We ran hybrid DFT (HSE06) on a boron-on-gallium substitution paired with an aluminum-on-gallium substitution (BGa–AlGa) in GaN (charge +1, spin 1/2, about Cs symmetry, nucleus: Ga with 4 N at 1.93 to 2.05 Å, 5.23 Å from the atom with the most spin, mean of 2 alike) and found that its e²qQ/h for ⁶⁹Ga is 24.9 MHz, its asymmetry parameter of the electric-field-gradient (EFG) tensor is 0.03, its Voronoi atomic spin population ρ is 0.001 electrons, its local p-channel spin population (PAW-sphere projection) is 0.001 electrons and its d-orbital spin population in the atom's PAW sphere is 0.001 electrons.
When zinc on the gallium site paired with a hafnium-on-indium substitution (ZnGa–HfIn) in ZnGaInO4 [P2/m] (Ga and Zn ordered in rows, charge +1, spin 1/2, on the In site with 6 O at a mean 2.19 Å, about Cs symmetry, nucleus: Ga with 5 O at 1.88 to 1.99 Å, 1.94 Å from the atom with the most spin) is calculated with hybrid DFT (HSE06), the e²qQ/h for ⁶⁹Ga is 24.1 MHz, the asymmetry parameter of the electric-field-gradient (EFG) tensor is 0.19, the Voronoi atomic spin population ρ is -0.011 electrons, the Ns↑ − Ns↓ in the atom's PAW sphere is -0.004 electrons, the local p-channel spin population (PAW-sphere projection) is -0.009 electrons and the d-orbital spin population in the atom's PAW sphere is -0.001 electrons.
When a gallium-on-aluminum substitution paired with a gallium-on-aluminum substitution (GaAl–GaAl) in alpha-Al2O3 (charge +1, spin 1/2, about C1 symmetry, nucleus: Ga with 6 O at 1.87 to 2.15 Å, part of the defect, 2.15 Å from the atom with the most spin) is calculated with hybrid DFT (HSE06), the e²qQ/h for ⁶⁹Ga is 18.2 MHz, the asymmetry parameter of the electric-field-gradient (EFG) tensor is 0.20, the Voronoi atomic spin population ρ is -0.004 electrons, the Ns↑ − Ns↓ in the atom's PAW sphere is -0.001 electrons, the local p-channel spin population (PAW-sphere projection) is -0.002 electrons and the d-orbital spin population in the atom's PAW sphere is -0.001 electrons.
We ran PBEsol on HSE06 geometries on a vacancy on the gallium sublattice paired with a sulfur-on-oxygen substitution (VGa–SO) in β-Ga2O3 (charge 0, spin 1/2, on the Ga site with 4 O at a mean 1.84 Å and the O site with 3 Ga at a mean 1.87 Å, about C1 symmetry, nucleus: Ga with 6 O at 1.92 to 2.13 Å, 3.63 Å from the atom with the most spin) (remark: a lower, rearranged state exists) and found that its e²qQ/h for ⁶⁹Ga is 17.9 MHz and its Voronoi atomic spin population ρ is 0.001 electrons.
We ran r2SCAN on HSE06 geometries on a sulfur-on-oxygen substitution paired with a gallium-on-silicon substitution (SO–GaSi) in alpha-quartz SiO2 [P3_221] (charge +2, spin 1/2, about C1 symmetry, nucleus: Ga with 4 O at 1.74 to 2.01 Å, part of the defect, 3.6 Å from the atom with the most spin) and found that its e²qQ/h for ⁶⁹Ga is 62.4 MHz and its Voronoi atomic spin population ρ is 0.000 electrons.
When gallium at a substitutional site (GaC) in diamond (C) (charge +1, spin 1, about C3v symmetry, nucleus: Ga with 4 C at 1.76 to 1.82 Å, part of the defect, 1.82 Å from the atom with the most spin) is calculated with hybrid DFT (HSE06) (remark: probably depends on the cell's size), the e²qQ/h for ⁶⁹Ga is -73.5 MHz, the asymmetry parameter of the electric-field-gradient (EFG) tensor is 0.00, the Voronoi atomic spin population ρ is 0.138 electrons, the Ns↑ − Ns↓ in the atom's PAW sphere is -0.011 electrons, the local p-channel spin population (PAW-sphere projection) is 0.203 electrons and the d-orbital spin population in the atom's PAW sphere is 0.055 electrons.
When a vacancy on the magnesium sublattice paired with a gallium-on-magnesium substitution (VMg–GaMg) in MgO (charge +1, spin 1, about C2v symmetry, nucleus: Ga with 6 O at 1.97 to 2.10 Å, part of the defect, 3.57 Å from the atom with the most spin) is calculated with PBEsol on HSE06 geometries, the e²qQ/h for ⁶⁹Ga is -6.91 MHz and the Voronoi atomic spin population ρ is -0.001 electrons.
We ran DD-PBE0 on HSE06 geometries on a niobium-on-tin substitution paired with a gallium-on-tin substitution (NbSn–GaSn) in rutile SnO2 [P4_2/mnm] (charge +1, spin 1/2, about Cs symmetry, nucleus: Ga with 5 O at 1.91 to 2.17 Å, part of the defect, 2.17 Å from the atom with the most spin) and found that its e²qQ/h for ⁶⁹Ga is 27.6 MHz and its Voronoi atomic spin population ρ is -0.007 electrons.